Simulation summary

When rock salt AlN with P on 2.08% of the anion sites (stress-free, Al48PN47 cell) is calculated with r2SCAN+rVV10, the effective number of nearest neighbors of Al is 5.9, the average bond length l$_{av}$ of Al is 2.027 Å, the effective number of nearest neighbors of N is 5.9, the average bond length l$_{av}$ of N is 2.024 Å, the effective number of nearest neighbors of P is 6.0 and the average bond length l$_{av}$ of P is 2.197 Å. We ran r2SCAN on HSE06 geometries on Cd on Al's site in wurtzite AlN (P63mc) (charge +1, spin 1, about C1 symmetry, nucleus: N with 3 Al at 1.85 to 1.90 Å and 1 Cd at 2.11 Å, 3.47 Å from the atom with the most spin) (remark: in a test radical the isotropic part was over 25% off the all-electron value) and found that its ¹⁴N Fermi contact hyperfine constant is 6.74 MHz and its dipolar hyperfine coupling T of ¹⁴N (A∥ = A$_{iso}$ + 2T) is 6.11 MHz. When a surface N atom (bonded to 4 Ta, and to Si of the adsorbate; 0.3 Å above the adsorbate-free surface's top heavy atom) beside intact adsorbed SiH2Cl2 on distorted form of the adsorbate-free c-TaN(100) surface (coverage 0.65 per nm²) is calculated with PBEsol ΔSCF on r2SCAN+rVV10 geometries (remark: its lab check passed, but had no case like this; the thin slab distorts; the surface is metastable, as it has a lower form; the slab is probably too thin, so it may be 0.4 eV off; at best metastable, as a reacted form is lower), the E$_B$(N 1s) (E$_F$ = 0, calibrated to one experimental line) is 398.50 eV and the N 1s BE shift from the substrate signal is -0.14 eV. We ran r2SCAN molecular dynamics on the recoil ejection of ZnBr from the surface of Br-modified a-InGaZnO$_4$ (O → 2 Br, 0.9 per nm²), initially bare (kick along the outward normal to the group ZnBr as a whole with ligands that it shared with its neighbours, which has 2 Zn-O, 1 Zn-Br and 1 Br-Zn bonds to the surface and whose Zn lies 1.53 Å below the highest atom, 1.16 nm² cell at 0 K, one trajectory after a recoil of 12.58 eV) (remark: a learned potential made the glass) and found that its force pulling the ZnBr fragment back toward the surface at 106.15 fs is 2.49 eV/Å, its force pulling the ZnBr fragment back toward the surface at 130.15 fs is 2.2 eV/Å, its force pulling the ZnBr fragment back toward the surface at 157.14 fs is 1.23 eV/Å and its force pulling the ZnBr fragment back toward the surface at 187.14 fs is 0.34 eV/Å. We ran HSE06 on r2SCAN geometries on 4H-SiC (P63mc) with Be on 2.78% of the C sites (1.3×10²¹ cm⁻³) (periodic array of neutral dopants, site beside 4 Si (quasi-cubic), at the undoped r2SCAN lattice, site symmetry 3m, no spin-orbit coupling) (remark: not checked against measurements; another form is close in energy, and other methods may prefer it; the valence band edge is ill-defined) and found that its calculated Ē(third-lowest majority-spin in-gap impurity band) − E$_{VBM}$ is 0.940 eV, its calculated bottom of the third-lowest majority-spin impurity band in the gap (above the valence band edge) is 0.89 eV, its calculated top of the third-lowest majority-spin impurity band in the gap (above the valence band edge) is 1.10 eV, its occupancy of the 3rd-lowest majority-spin in-gap impurity band is 100 %, its share on Be of the third-lowest majority-spin impurity band in the gap is 25 % and its share on Be's neighbors of the third-lowest majority-spin impurity band in the gap is 27 %. We ran r²SCAN on a substitutional lithium impurity at the indium site (Li$_{\mathrm{In}}$) in bixbyite indium oxide (charge 0, C2 symmetry, atom: the defect's Li, with 6 O as neighbours) and found that its largest wavenumber from the one-atom partial Hessian (rest of the lattice frozen) is 387 cm^-1, its Einstein wavenumber along the intermediate principal axis (all other atoms fixed) is 335 cm^-1 and its Einstein wavenumber along the softest principal axis (all other atoms fixed) is 239 cm^-1. When the band of the bend of NH bonded to two Si (the higher in wavenumber of 2 such; 3 modes per cell) at the reacting site before the step N-H* + HfBr4 → N-HfBr3* + HBr on β-Si$_3$N$_4$(0001) with 6.0 NH$_2$/nm² and 6.0 NH/nm² (1.5 nm² cell) is calculated with r2SCAN+rVV10 (remark: such values missed their lab check in r2SCAN+rVV10), the harmonic vibrational frequency (intensity-weighted average) is 1217 cm^-1 and the harmonic vibrational frequency upon H-to-D isotopic substitution is 1037 cm^-1. When an In dangling bond (backed by two P and one O) with added OH near the interface of Al2O3 on In-terminated InP(001) (0.4 Å into the InP from interface 1, the upper cation-terminated (001) face of InP against Al2O3) is calculated with HSE (remark: one site in one model; includes a wider rearrangement of the stack; the site was built around H, so may be tight; a lower structure may be missing; the passivant also bonds to other atoms; not checked against measurements), the passivation reaction energy (negative if exothermic) exchanging atoms with O$_2$ molecules and H$_2$ molecules at a Fermi level at mid-gap of InP is -2.92 eV and the energy of passivation by H$_2$O with release of 1/2 H$_2$ (exothermic if negative), Fermi level at mid-gap of InP is -0.30 eV. We ran r2SCAN+rVV10 on the etch step *TaO + *F → TaOF(g) (the Ta is an adatom, and takes F from the terrace) on Ta(110) bearing 7.3 terrace F per nm² (1.23 nm² cell) (remark: not checked against measurements) and found that its activation barrier is 0.60 eV, its E$_{TS}$ − E$_{products}$(ads) is 0.43 eV and its overall activation energy with desorption included, taken as the largest climb from any state to a later one is 5.55 eV. When rock salt AlN with As on 8.33% of the anion sites (stress-free, Al48N44As4 cell) is calculated with r2SCAN+rVV10, the cell volume per cation is 18.67 Å^3. When orthorhombic Pca2_1 HfO$_2$:La (6.25% of cation sites) with compensating vacancies on 1.56% and additional uncompensated vacancies on 3.12% of the O sites (stress-free, one quasi-random Hf30La2O61 cell, uniform polarization reversal through the tetragonal structure) is calculated with r²SCAN (remark: not checked against measurements; an electronic state is unsure; the tetragonal structure is distorted), the E$_{reversed}$ − E$_{initial}$ (dopants fixed in place) is 62.4 meV per formula unit and the spontaneous polarisation along c, taken as half the switched charge is 42.1 μC/cm². When the vapor-phase ligand metathesis of WH(O)F$_3$ with BH$_3$ giving WH$_2$(O)F$_2$ and BH$_2$F is calculated with transition-state theory with Eckart tunneling on PBE0-D3(BJ)//ωB97X-D3(BJ) (remark: not checked against measurements; in ωB97M-V at 300 °C it's limited by collisions, so only an upper bound; overstated, as the saddle lies below the reactants), the log₁₀ of the second-order rate constant (cm³ molecule⁻¹ s⁻¹) in the infinite-pressure limit at 100 °C is -9.2, the log₁₀ of the second-order rate constant (cm³ molecule⁻¹ s⁻¹) in the infinite-pressure limit at 200 °C is -9.2, the log₁₀ of the second-order rate constant (cm³ molecule⁻¹ s⁻¹) in the infinite-pressure limit at 300 °C is -9.2 and the log₁₀ of the second-order rate constant (cm³ molecule⁻¹ s⁻¹) in the infinite-pressure limit at 400 °C is -9.4. When the reactant complex of the gas-phase ligand exchange WO(CH3)3Cl + Al(CH3)3 → WO(CH3)4 + Al(CH3)2Cl (singlet) is calculated with ωB97M-V//ωB97X-D3(BJ) (remark: not checked against measurements), the relative enthalpy ΔH at 298 K (isolated reactants taken as zero) is -55.6 kJ mol⁻¹. We ran HSE06 (partly with r2SCAN force constants) + T-matrix on substitutional cadmium (Cd$_{\mathrm{C}}$) in diamond (carbon) (charge -2) (remark: not checked against measurements; from a small supercell, whose images affect the defect strongly) and found that its lowest phonon resonance frequency (sharp or broad resonance) in the scattering phase shifts is 6.0 THz. When a substitutional manganese impurity at the gallium site complexed with a nitrogen-site vacancy (Mn$_{\mathrm{Ga}}$–V$_{\mathrm{N}}$) in α-gallium nitride (charge 0, spin 5/2, about Cs symmetry, nucleus: Ga with 4 N at 1.91 to 1.96 Å, 3.19 Å from the atom with the most spin, mean of 2 alike) is calculated with r2SCAN on HSE06 geometries (remark: the isotropic part lacks core polarization; in a test radical the isotropic part was over 25% off the all-electron value), the isotropic hf interaction constant a of ⁶⁹Ga is 9.67 MHz and the axial hyperfine coupling constant b of ⁶⁹Ga (with A∥ = a + 2b) is 0.69 MHz. We ran PBEsol ΔSCF on r2SCAN+rVV10 geometries on a surface Co atom (bonded to 9 Co, and to N of the adsorbate; 0.2 Å above the adsorbate-free surface's top heavy atom) beside reacted SiMe3(NHSiMe3) (split into C5H16NSi2 (on Co) and CH3 (on Co)) on bare Co(0001) (coverage 0.68 per nm²) (remark: its lab check passed, but had no case like this; other products may be lower; about the mean of a spin-split line) and found that its Co 2p3/2 BE shift from the substrate signal is -0.13 eV.